Compound	Case	Theory	Remark	Result
a-InGaZnO$_{4}$ obtained at a quenching rate of 270 K ps⁻¹	Ga atom (neighbours O at 1.89, 1.92, 1.95 and 2.01 Å; H at 1.67 Å; nearest metal Ga at 3.00 Å; 1.67 Å from the defect) at interstitial H (charge -1; as H on metal; nearest metals Ga at 1.7 Å, Zn at 1.8 Å, Zn at 2.6 Å, In at 3.0 Å and Ga at 3.1 Å)	r2SCAN	not checked against measurements; a learned potential made the glass; usually not the lowest form at this charge; without the cell's charged background, about 0.2 eV higher per unit of positive charge; with the core hole its sign may differ	Ga 1s binding energy shift without final-state effects, relative to the Ga average in the defect-free film -0.01 eV; Ga 1s BE shift (initial state only, same atom, defective minus pristine) -0.22 eV
OH-terminated amorphous SiO$_{2}$ (4.1 OH nm⁻²)	reaction O-H* + Ru(EtCp)2 → O-Ru(EtCp)* + EtCpH (Ru(EtCp)2 = bis(ethylcyclopentadienyl)ruthenium) at a full inhibitor layer of tris(dimethylamino)(methyl)silane (bound by SiMe(NMe2)3 + H* → SiC5H15N2* + C2H7N; 1.4 per nm²), 1.45 nm² cell	HSE06-D3(BJ)//r²SCAN+rVV10	not checked against measurements; one patch of a glass that a learned potential made; the slab has a lower form	ΔE$_{TS}$ (vs. separated reactants) 1.80 eV; ΔE‡ (from the adsorbed state) 2.76 eV; ΔE$_{r}$ for forming the adsorbed products from the non-interacting reactants 0.89 eV; net reaction energy with reactants and products at infinite separation 2.26 eV